Simulation summary

compound	space group	method	phonon-limited resistivity–density product at 300 K [μΩ cm g/cm³]
La4GeTe3	#65	derived from the Boltzmann equation for a metal (on r²SCAN's electron-phonon coupling, with PBEsol's spin-orbit correction)	234.1